Simulation summary

According to r2SCAN meta-GGA, In-substituted wurtzite Al$_{0.75}$Sc$_{0.25}$N (2.08% cation-site substitution) (stress-free, Al$_{35}$Sc$_{12}$InN$_{48}$ SQS supercell, one configuration) (remark: the same calculation in r2SCAN+rVV10 missed its lab check) has a piezoelectric coupling coefficient k$_t$^2 of 13.9 %. According to DFT (PBEsol), wurtzite GaN with Zn on 12.5% of the cation sites and Sn on 12.5% of the cation sites (stress-free, one quasi-random Ga36Zn6Sn6N48 cell) (remark: not checked against measurements; the gap is narrow, which makes responses unsure) has a piezoelectric coupling coefficient k$_t$^2 of 2.0 %.